| Formula | System | Functional | Remark | Result |
|---|---|---|---|---|
| amorphous Si3N4 with 4.3 NH2 and 4.3 NH per nm² | etch step (*N)SiF3 + HCl(g) → *NH + SiClF3(g) (HCl breaking the last Si-N back bond; once the site has reacted with 2 HF; the site also has a dative bond to *NH2), at the Si that starts bonded to F at 1.61, F at 1.61, F at 1.63, N at 1.73 and N at 2.15 Å, whose 1.73 Å bond breaks, 1.16 nm² cell | r2SCAN+rVV10 | a lower adsorbed state, with the proton already passed, may exist; one patch of a glass that a learned potential made; one site of one small amorphous model; the surface is metastable, as it has a lower form | change in zero-point energy upon adsorption, before reaction 0.04 eV |
| hydroxylated In2O3 (bixbyite) (111), 3.4 bridging OH/nm^2 | reaction O-InMe2* + H2O2 → O-InMe(OMe)* + H2O (oxidant's insertion; following O-H* + InMe3 → O-InMe2* + CH4; the grafted In is bonded to one O and one OH of the surface), 1.78 nm² supercell | r2SCAN+rVV10 | - | change in zero-point energy on adsorption, before reaction 0.07 eV |
| Br-Ge(111) surface with each top Ge atom singly terminated | etch step (*Ge)3GeBr + HF(g) → (*Ge)2GeBrF + *GeH (HF breaking the Ge-Ge back bond), cell area 1.25 nm² | r2SCAN+rVV10 | - | change in zero-point energy upon adsorption, before reaction 0.03 eV |
| Si0.5Ge0.5(100)(2×1) with two F per dimer (one on each atom) | etch step F2(g) → F (on a further Ge and a further Ge) + F (on the site's own Ge), with the surface's Ge-Ge and Ge-F parted, and Ge-F formed (the first reaction of F2 near the Ge-Ge back bond of (*Ge)(*Si)GeF2; once the site has reacted with 1 F2), at a site with one Ge that starts bonded to F at 1.72, F at 1.78, Si at 2.40 and Ge at 2.43 Å, 1.22 nm² cell | r2SCAN+rVV10 | one random arrangement of the alloy | change in zero-point energy upon adsorption, before reaction 0.03 eV; change in zero-point energy from the separated reactants to the product 0.05 eV |
| 4H-SiC(000-1) with one H on each top C atom | etch step (*Si)3CH + I(g) → (*Si)3C• + HI(g) (I• taking H), 0.98 nm² supercell | r2SCAN+rVV10 | on the hexagonally stacked one of this polytype's two terraces; the gas has taken charge in one state, which semilocal DFT tends to put too low; without the halogen atom's spin-orbit coupling | ZPVE correction to the adsorption energy before reaction -0.01 eV |
| clean InAs(001)-β2(2×4) | reaction H2S(g) → SH* + H* (dissociative adsorption) at the two atoms of one dimer (bare As and bare As), the dimer is a top one, 2.96 nm² cell | r2SCAN+rVV10 | - | change in zero-point energy on adsorption, before reaction 0.06 eV; zero-point vibrational energy (ZPVE) correction to the reaction energy of the product relative to the separated reactants 0.05 eV |